Simulation summary

formula; space group; system; functional; remark; result
La3RhBi; Pnma; (103) surface; r2SCAN+rVV10; -; surface energy 0.91 J/m²
V₃CAs(010) surface; Cmcm; -; r2SCAN+rVV10; -; surface energy 1.98 J/m²
MnIn7As8S32; I-4; -; r2SCAN+rVV10; -; formation energy -0.30 eV per atom
La₂AgN; Cmcm; -; HSE; -; calculated band gap 0.00 eV
PtAsSe(100) surface; Pbcn; -; band alignment (HSE06, as a correction to r2SCAN+rVV10); -; "margin for making hydrogen at pH 7 by HSE06 -0.04 eV; margin for making oxygen at pH 7 by HSE06 0.57 eV; limiting margin for splitting neutral water by HSE06 at the most stable face -0.04 eV"
Sc₂InSe₄; Cmcm; neutral Se vacancy; r²SCAN; -; change of the net moment by a vacancy 0.00 μB
CaBi₂Ta₂O₉; Cmc2₁; -; HSE06 (on a learned potential's structures, which DFT didn't relax again where its forces were small, with any size correction from that potential's own relaxations, and in HSE06's lattice); here with no correction for the supercell's size; migration barrier for O by vacancies along the easiest path, by HSE06 0.47 eV
Hf₅N₄; R3̄m; dilute-limit W incorporation; r²SCAN; -; "heat of solution of W 1.41 eV; heat of solution of W at saturation 1.48 eV; change of volume by one atom of W -4.9 Å³"
Mo7Sb8Se14; P3; -; r²SCAN; -; calculated least direct gap 0.85 eV
Tm₃ZnN; Pnma; -; HSE; 4f levels left out; calculated band gap 0.00 eV
NaZnAs; P4/nmm; (100) surface, against: CdTe; r2SCAN+rVV10; -; "semilocal ionisation energy 3.96 eV; semilocal electron affinity 3.01 eV"
Bi₇CoSb₂₄S₄₈; P1; -; r2SCAN+rVV10; -; formation energy -0.31 eV per atom